Simulation summary

With r2SCAN ΔSCF on r2SCAN+rVV10 geometries, we obtain for an F atom (bonded to C, and to Al of the surface) of intact adsorbed CH3F on bare α-Al₂O₃ (0001) substrate (coverage 0.73 per nm²) (remark: not checked against measurements) a F 1s CLS in the initial-state approximation, relative to F bonded to C in isolated CH₃F molecules of 2.69 eV.

Calculations on an F atom (bonded to Mo; F-Mo 1.83 Å) of intact adsorbed MoF6 on (001) facet of monoclinic-phase HfO₂, fluorinated to 7.6 bridging F per nm² (coverage 0.95 per nm²) with r2SCAN ΔSCF on r2SCAN+rVV10 geometries (remark: not checked against measurements; one of several forms of this termination; the surface is metastable, as it has a lower form; partly dissociated, with a bond stretched by over 18%; at best metastable, as a reacted form is lower) yield a F 1s CLS in the initial-state approximation, relative to F bonded to Mo in isolated MoF₆ molecules of -0.52 eV.

With r2SCAN ΔSCF on r2SCAN+rVV10 geometries, we obtain for an F atom (in a molecule with no bond to the surface; bonded to C; one of 6 alike) of intact adsorbed hexafluoroacetylacetone (enol) on amorphous Si₃N₄ with NH₂ and NH surface densities of 4.3 and 4.3 nm⁻², respectively (coverage 0.86 per nm²) (remark: not checked against measurements; one small patch, and a learned potential made the glass; the surface is metastable, as it has a lower form; at best metastable, as a reacted form is lower) an initial-state part of the F 1s shift (relative to F bonded to C in gaseous Hhfac, a mean over 6 such atoms) of -0.49 eV.

With r2SCAN ΔSCF on r2SCAN+rVV10 geometries, we obtain for an F atom (in F5Mo; bonded to Mo, and to 2 La of the surface; F-Mo 1.93 Å, F-surface La 2.84 to 2.87 Å; one of 2 alike) of reacted MoF6 (split into F5MoO (with O from the slab, on La) and F (on La)) on pristine (0001) facet of hexagonal-phase La₂O₃ (coverage 0.83 per nm²) (remark: not checked against measurements; other products may be lower) a F 1s CLS in the initial-state approximation, relative to F bonded to Mo in isolated MoF₆ molecules of -1.22 eV.